compound	symmetry	case	theory	remark	result
thermal ALD of rhodium on Rh(211) with [RhCl(PF3)2]2 as the precursor and H2 as the co-reactant	-	doses: 10 Pa for 2 s then 100 Pa for 10 s, with 5 s purges	a mean-field microkinetic model on optB88-vdW//rev-vdW-DF2 (worse than guessing on published processes)	this model missed its lab check; every site acts as a step edge in the model; self-limited growth, with solid Rh2P favoured; not yet steady	net Rh growth per cycle (300 °C) 2.9 atoms/nm²
a-InGaO (In:Ga = 1:2)	-	O atom (bonded to 1 In and 2 Ga; 3.43 Å from the defect) at interstitial H (charge -1; as H on metal; nearest metals Ga at 1.8 Å, In at 2.0 Å, In at 2.1 Å, Ga at 3.0 Å and Ga at 3.6 Å)	HSE06 on r²SCAN geometries	such values missed their lab check; a learned potential made the glass; usually not the lowest form at this charge	quadrupole coupling C_Q of ¹⁷O 5.29 MHz
*Si(CH3)2(OC(CH3)(CHC(CH3)(O))) → *acac + *Si(CH3)2 step on platinum (111)	-	acac: acetylacetonate	RPBE//rev-vdW-DF2	-	activation barrier from the adsorbed reactant 0.47 eV
diamond cubic Si	Fd-3m	boron at a substitutional site complexed with platinum at a substitutional site, in its lowest form at each charge	DD-r²SCAN	-	relaxation volume (charge 0) -20.2 Å³; slope of the formation energy with tensile biaxial strain in the (001) plane (charge 0) 158 meV/%; slope of the formation energy with tensile strain under uniaxial stress along [110] (charge 0, minimum over orientations) 47 meV/%; slope of the formation energy with tensile strain under uniaxial stress along [110] (charge 0, maximum over orientations) 101 meV/%